Calculated properties

[HSE] Pb5C3Ge2 [I-4m2] (remark: without LO-TO splitting): highest optical phonon frequency at Γ = 485 cm⁻¹
[GGA-PBEsol] Ti4PdAg [Cmmm] (remark: without LO-TO splitting): highest optical phonon frequency at Γ = 305 cm⁻¹
[PET-MAD-S 1.6 (machine-learned potential)] Ga5P3As2 [R3m] (remark: without LO-TO splitting): highest optical phonon frequency at Γ = 374 cm⁻¹
[EAM (force field)] Pt2AgAu5 [I4/mmm] (remark: without LO-TO splitting): highest optical phonon frequency at Γ = 168 cm⁻¹
[MACE-MPA-0 (machine-learned potential)] Zr3CuPtNiAl3 [P-6] (remark: without LO-TO splitting): highest optical phonon frequency at Γ = 310 cm⁻¹
[HSE] CaPb2MoO6 [C2/m] (remark: without LO-TO splitting): highest optical phonon frequency at Γ = 796 cm⁻¹
[GGA-PBEsol] V2Ni2PtPd [Pmm2], ε_biax = -1% in the (100) plane (remark: without LO-TO splitting): highest optical phonon frequency at Γ = 285 cm⁻¹
[r²SCAN] Cr2SiMoC4 [P3m1] (remark: without LO-TO splitting): highest optical phonon frequency at Γ = 757 cm⁻¹
[PET-MAD-S 1.6 (machine-learned potential)] Pb4Se2STe [Cm], -1% uniaxial strain along [001] (remark: without LO-TO splitting): highest optical phonon frequency at Γ = 170 cm⁻¹
[r²SCAN] PbCdSn2Se4 [P2/m], ε_[100] = +1.5%, uniaxial (remark: without LO-TO splitting): highest optical phonon frequency at Γ = 153 cm⁻¹
[HSE] ScRhPt2 [P4/mmm], ε_[100] = -2%, uniaxial (remark: without LO-TO splitting): highest optical phonon frequency at Γ = 246 cm⁻¹
[rVV10] ordered Bi2Se0.5Te2.5 [R-3m], ε_[1-100] = -0.8%, uniaxial (remark: without LO-TO splitting): highest optical phonon frequency at Γ = 140 cm⁻¹